First-principles data

- Cl-passivated Ge(110), neutral Pb atom on Ge's site, in-plane supercell area 1.36 nm²: ωB97M-V//r2SCAN+rVV10 (remark: r2SCAN+rVV10 missed its lab check; includes the strain of a crowded layer) ΔE_seg from layer 6 to layer 2, negative when the atom prefers layer 2 -0.08 eV, segregation energy, 6th atomic layer → 3rd atomic layer (negative = favourable) -0.07 eV, energy of the atom in the fourth layer relative to the sixth layer -0.04 eV